- an O vacancy near the interface of orthorhombic Hf0.5Zr0.5O2(100) on amorphous SiO2, 1.8 Å into the orthorhombic Hf0.5Zr0.5O2 from interface 2, at a site bonded to 1 Hf + 2 Zr: TASK (remark: one site in one model; the same calculation in HSE06 missed its lab check) (+1/0) charge transition level above the VBM of orthorhombic Hf0.5Zr0.5O2 3.63 eV, (0/-2) charge transition level above the VBM of orthorhombic Hf0.5Zr0.5O2 4.52 eV